compound  space group  theory  remark  total magnetic moment per atom [μB per atom]
Na2Li2ZnTeO6  No. 70  HSE06  -  0.0
Mg3Zn2O5  No. 139  r²SCAN  -  0.0
MgGe2SeCl4  No. 156  r²SCAN  -  0.0
Na4PtHf4N6  No. 10  r²SCAN  -  0.0
CsNb2Sb2  No. 164  r2SCAN+rVV10  -  0.0
Th2In5Te2  No. 139  r2SCAN+rVV10  -  0.0
BaAc2O4  No. 166  r²SCAN  -  0.0
Ta5Nb4Mo3B4C8  No. 38  r²SCAN  -  0.0
HfSbN  No. 63  r²SCAN  -  0.0
trigonal IrTe2  -  r2SCAN+rVV10  -  0.0
TiPt5Ge  No. 123  r²SCAN  -  0.0
Pd17Se14  No. 65  PBEsol  -  0.0
Pb2Hf2ZrN3  No. 139  r²SCAN  -  0.0
ZrAgCd  Pnma  r²SCAN  -  0.0
AlAsO4  No. 13  r²SCAN  -  0.0
NaPt2Al4  No. 164  r²SCAN  -  0.0
Cs3BiSe4  No. 19  r2SCAN+rVV10  -  0.0
Y3ScO6  No. 206  r²SCAN  -  0.0
Hf2In  No. 194  r²SCAN  -  0.0
Ca12Cr11TaO48  No. 21  r2SCANh  the magnetic order is undecided  0.0
Pd4ZnAs  Pnma  r²SCAN  -  0.0
MgCd2ZnTe4  P-4m2  r²SCAN  -  0.0
AlGe2AsO8  Cmmm  r2SCAN+rVV10  -  0.0
Ca2As2O7  No. 15  r²SCAN  -  0.0
TmYBi2  I41/amd  r²SCAN  4f moments left out  0.0
Pb2CoTaO6  No. 225  r²SCAN  -  0.0
Sc8N7  No. 225  r²SCAN  -  0.0
Zn(NH2)F  No. 19  r2SCAN+rVV10  -  0.0
NiGaSn  R-3m  PBEsol  -  0.0
SiO2  No. 230  r²SCAN  -  0.0
Mg3N6Te2  No. 148  r2SCAN+rVV10  -  0.0
CsAg7Bi8F32  I4/mmm  r2SCAN0  -  0.0